Computed values

formula, space group, method, result
Mg5Ti, Pmma, r²SCAN, stiffness coefficient c44 54.6 GPa; stiffness coefficient c55 57.4 GPa; stiffness coefficient c66 12.2 GPa
Zr4SiAs, P4/mcc, r²SCAN, stiffness coefficient c11 251 GPa; stiffness coefficient c12 70.7 GPa; stiffness coefficient c13 75.6 GPa; stiffness coefficient c33 240 GPa; stiffness coefficient c44 112 GPa; stiffness coefficient c66 83.4 GPa
Bi4 Ni3, "C2/m, no. 12", r²SCAN, stiffness coefficient c11 125 GPa; stiffness coefficient c12 51.9 GPa; stiffness coefficient c13 45.9 GPa; stiffness coefficient c22 134 GPa; stiffness coefficient c23 57.7 GPa; stiffness coefficient c33 112 GPa
Li2 O4 U1, "Pnma, no. 62", r²SCAN, stiffness coefficient c44 61.4 GPa; stiffness coefficient c55 25.6 GPa; stiffness coefficient c66 34.7 GPa
B4 Cr1 Tm1, "Pbam, no. 55", r²SCAN, stiffness coefficient c11 533 GPa; stiffness coefficient c12 75.7 GPa; stiffness coefficient c13 69.9 GPa; stiffness coefficient c22 529 GPa; stiffness coefficient c23 75.8 GPa; stiffness coefficient c33 417 GPa
Al2 Mg1 Y1, "P4/mmm, no. 123", r²SCAN, stiffness coefficient c11 133 GPa; stiffness coefficient c12 21.2 GPa; stiffness coefficient c13 39.8 GPa; stiffness coefficient c33 137 GPa; stiffness coefficient c44 68.6 GPa; stiffness coefficient c66 63.0 GPa
Au1 Bi1 O2, "C2/m, no. 12", r²SCAN, stiffness coefficient c46 5.6 GPa
Nb3 Pt1 V8, "R3m, no. 160", r²SCAN, stiffness coefficient c11 299 GPa; stiffness coefficient c12 148 GPa; stiffness coefficient c13 151 GPa; stiffness coefficient c33 303 GPa; stiffness coefficient c44 66.8 GPa; stiffness coefficient c14 0.3 GPa
B2 Ba1 Mn1 O5, "P2_1/c, no. 14", r²SCAN+U, stiffness coefficient c11 117 GPa; stiffness coefficient c12 58.0 GPa; stiffness coefficient c13 57.8 GPa; stiffness coefficient c22 148 GPa; stiffness coefficient c23 53.5 GPa; stiffness coefficient c33 112 GPa
Pd1 Pt1 Zn1, "Cmmm, no. 65", r²SCAN, stiffness coefficient c11 256 GPa; stiffness coefficient c12 184 GPa; stiffness coefficient c13 143 GPa; stiffness coefficient c22 219 GPa; stiffness coefficient c23 182 GPa; stiffness coefficient c33 253 GPa
Cr1 N4 Sr1 Y2, "Cmcm, no. 63", r²SCAN, stiffness coefficient c44 52.0 GPa; stiffness coefficient c55 88.4 GPa; stiffness coefficient c66 74.4 GPa
YCu2Te3, C2/m, r²SCAN+rVV10, stiffness coefficient c44 13.7 GPa; stiffness coefficient c55 12.6 GPa; stiffness coefficient c66 15.2 GPa; stiffness coefficient c15 10.0 GPa; stiffness coefficient c25 1.7 GPa; stiffness coefficient c35 3.1 GPa
Cu1 Ge1 Mg2 Se4, "I-42m, no. 121", r²SCAN+rVV10, stiffness coefficient c11 68.1 GPa; stiffness coefficient c12 48.8 GPa; stiffness coefficient c13 47.0 GPa; stiffness coefficient c33 63.3 GPa; stiffness coefficient c44 18.2 GPa; stiffness coefficient c66 0.8 GPa
Mn1 Te2 Ti6, "P-62m, no. 189", r²SCAN, stiffness coefficient c11 193 GPa; stiffness coefficient c12 109 GPa; stiffness coefficient c13 74.9 GPa; stiffness coefficient c33 144 GPa; stiffness coefficient c44 72.2 GPa
S1 Se5 Y6, "C2/m, no. 12", r²SCAN, stiffness coefficient c46 25.4 GPa
O7 Sn2 Zn3, "Cmc2_1, no. 36", r²SCAN, stiffness coefficient c44 80.4 GPa; stiffness coefficient c55 67.5 GPa; stiffness coefficient c66 85.3 GPa
InTa2S4, Imm2, r²SCAN, stiffness coefficient c44 16.4 GPa; stiffness coefficient c55 58.7 GPa; stiffness coefficient c66 8.2 GPa
rutile RhO2, -, r²SCAN, stiffness coefficient c11 283 GPa; stiffness coefficient c12 252 GPa; stiffness coefficient c13 182 GPa; stiffness coefficient c33 548 GPa; stiffness coefficient c44 115 GPa; stiffness coefficient c66 215 GPa
Ir1 Ni8 S8, "Fm-3m, no. 225", r²SCAN, stiffness coefficient c11 229 GPa; stiffness coefficient c12 91.6 GPa; stiffness coefficient c44 54.9 GPa
Co1 O6 Ru1 Sr2, "C2/m, no. 12", r²SCAN+U, stiffness coefficient c46 -14.1 GPa
Ca1 F5 Mo1, "C2/c, no. 15", r²SCAN+U, stiffness coefficient c11 171 GPa; stiffness coefficient c12 14.8 GPa; stiffness coefficient c13 56.2 GPa; stiffness coefficient c22 146 GPa; stiffness coefficient c23 51.4 GPa; stiffness coefficient c33 111 GPa
La2CoAuC, P4/mmm, r²SCAN, stiffness coefficient c11 168 GPa; stiffness coefficient c12 57.6 GPa; stiffness coefficient c13 36.2 GPa; stiffness coefficient c33 244 GPa; stiffness coefficient c44 22.8 GPa; stiffness coefficient c66 29.0 GPa
Ag1 Ga1 Se3 Zn1, "Cm, no. 8", r²SCAN+rVV10, stiffness coefficient c46 -7.5 GPa
Ga1 O4 Sb1, "Cmmm, no. 65", r²SCAN, stiffness coefficient c11 549 GPa; stiffness coefficient c12 22.4 GPa; stiffness coefficient c13 124 GPa; stiffness coefficient c22 308 GPa; stiffness coefficient c23 172 GPa; stiffness coefficient c33 481 GPa
ordered CdSe0.25S0.75, "Pmn2_1, no. 31", r²SCAN+rVV10, stiffness coefficient c44 13.4 GPa; stiffness coefficient c55 13.4 GPa; stiffness coefficient c66 14.5 GPa
Ca1 O6 Pt1 Te1, "P-31c, no. 163", r²SCAN, stiffness coefficient c11 260 GPa; stiffness coefficient c12 125 GPa; stiffness coefficient c13 67.4 GPa; stiffness coefficient c33 115 GPa; stiffness coefficient c44 50.3 GPa; stiffness coefficient c15 8.6 GPa
C2 Mn2 Zr1, "P-3m1, no. 164", r²SCAN, stiffness coefficient c11 359 GPa; stiffness coefficient c12 158 GPa; stiffness coefficient c13 159 GPa; stiffness coefficient c33 394 GPa; stiffness coefficient c44 175 GPa; stiffness coefficient c14 -7.6 GPa
YPtSi, Pnma, r²SCAN, stiffness coefficient c44 91.4 GPa; stiffness coefficient c55 74.5 GPa; stiffness coefficient c66 54.9 GPa
Hg3 S1 Te2, "Cmc2_1, no. 36", r²SCAN+rVV10, stiffness coefficient c44 11.0 GPa; stiffness coefficient c55 10.6 GPa; stiffness coefficient c66 11.7 GPa
Cs3 H5 Pt1, "P4/mbm, no. 127", r²SCAN, stiffness coefficient c11 20.5 GPa; stiffness coefficient c12 10.3 GPa; stiffness coefficient c13 9.8 GPa; stiffness coefficient c33 30.2 GPa; stiffness coefficient c44 2.7 GPa; stiffness coefficient c66 11.2 GPa
Ca1 Ir2 Sn2, "P4/nmm, no. 129", r²SCAN, stiffness coefficient c11 147 GPa; stiffness coefficient c12 97.3 GPa; stiffness coefficient c13 109 GPa; stiffness coefficient c33 182 GPa; stiffness coefficient c44 23.8 GPa; stiffness coefficient c66 45.5 GPa
IrPtAl2, Cmmm, r²SCAN, stiffness coefficient c11 454 GPa; stiffness coefficient c12 165 GPa; stiffness coefficient c13 93.6 GPa; stiffness coefficient c22 301 GPa; stiffness coefficient c23 198 GPa; stiffness coefficient c33 391 GPa